Computed values

arsenopyrite iron arsenic sulfide, wavelength: 850, thickness: 2000, diameter: 20, bias: 3, gap: HSE06, bands: semilocal
functional: AMSET (on r2SCAN's bands)
mobility of electrons in the photodiode: 23.5 cm²/(V s)
mobility of holes in the photodiode: 27.8 cm²/(V s)

Ag2HgGeSeS3 in Cm
functional: AMSET (on HSE06's bands)
mobility of electrons in the photodiode: 181.3 cm²/(V s)
mobility of holes in the photodiode: 14.6 cm²/(V s)

Zn3TeSe2 in Cc
functional: AMSET (on r2SCAN's bands)
mobility of electrons in the photodiode: 549.9 cm²/(V s)
mobility of holes in the photodiode: 48.2 cm²/(V s)

ordered AgIn0.5Ga0.5O2 in C2/m, wavelength: 355, thickness: 2000, diameter: 80, bias: 5, gap: HSE06, bands: semilocal, hole mobility: 12
functional: AMSET (on r2SCAN's bands)
remark: with an input set by hand
mobility of electrons in the photodiode: 246.3 cm²/(V s)

CeTeO5 in C2/c
functional: AMSET (on r2SCAN's bands)
mobility of electrons in the photodiode: 0.6 cm²/(V s)
mobility of holes in the photodiode: 8.7 cm²/(V s)

spinel MgRh2O4
functional: AMSET (on r2SCAN's bands)
mobility of electrons in the photodiode: 177.8 cm²/(V s)
mobility of holes in the photodiode: 8.1 cm²/(V s)

BaAg4Te3 in P4/mmm
functional: AMSET (on HSE06's bands)
mobility of electrons in the photodiode: 97.1 cm²/(V s)
mobility of holes in the photodiode: 25.6 cm²/(V s)

stannite Cu2CdSiTe4 in I-42m
functional: AMSET (on HSE06's bands)
mobility of electrons in the photodiode: 622.9 cm²/(V s)
mobility of holes in the photodiode: 179.0 cm²/(V s)